Calculated properties

r²SCAN predicts that magnesium sulphide (R3m, rhombohedral) has a bulk modulus of 60 GPa. Experimentally, MgS (Fm-3m) has a bulk modulus of 78.9 GPa.
r2SCAN+rVV10 gives Hf9PdZn3Pb (P4mm) a bulk modulus of 119 GPa.
r²SCAN predicts that lutetium monoxide (Fm-3m, cubic) has a bulk modulus of 158 GPa.
r2SCAN+rVV10 gives TaNb5O8(PO4)4F2 (P21/c) a bulk modulus of 67 GPa.
r²SCAN predicts that Mg26O25 (Pmmm, orthorhombic) has a bulk modulus of 65 GPa.
r²SCAN predicts that Gd2H2KS2 (I4/mmm, tetragonal) has a bulk modulus of 55 GPa.
r2SCAN+rVV10 gives BiZr (P63/mmc, hexagonal) a bulk modulus of 87 GPa.
GGA-PBEsol gives ThNbC2 (Pnma) a bulk modulus of 210 GPa.
r²SCAN gives Al5Ir6Zn (Immm, orthorhombic) a bulk modulus of 250 GPa.
r²SCAN gives BeGeN40Si29 (P1, triclinic) a bulk modulus of 245 GPa.
r2SCAN+U predicts that GaIrV2O8 (Pnnm) has a bulk modulus of 112 GPa.
r²SCAN predicts that dinickel germanide (P21/m, monoclinic) has a bulk modulus of 163 GPa.
r²SCAN gives NiPd4 (I4/mmm, tetragonal) a bulk modulus of 184 GPa.
r2SCAN+rVV10 predicts that La2SnO2S3 (Pnma) has a bulk modulus of 72 GPa.
r²SCAN gives AlPSZn (Pmc21, orthorhombic) a bulk modulus of 82 GPa.
r²SCAN gives Al3Si (Pm-3m, cubic) a bulk modulus of 89 GPa.
r²SCAN predicts that Co2HfGe (P63/mmc) has a bulk modulus of 161 GPa.
DFT-LDA predicts that BaGeC (Cmcm) has a bulk modulus of 58 GPa.
r²SCAN gives Au3CoPb4Y4 (P-43m, cubic) a bulk modulus of 78 GPa.
r2SCAN+rVV10 gives Al2AsCs2NaSe3 (Pnma, orthorhombic) a bulk modulus of 21 GPa.
r²SCAN predicts that IrNNa2 (Immm, orthorhombic) has a bulk modulus of 70 GPa.
r²SCAN predicts that Cu3O12Ta4 (C2/m, monoclinic) has a bulk modulus of 94 GPa.
r2SCAN+rVV10 predicts that palladium tetrafluoride (Fdd2, orthorhombic) has a bulk modulus of 47 GPa.
r²SCAN gives F12LiMg4Rh (I41md, tetragonal) a bulk modulus of 89 GPa.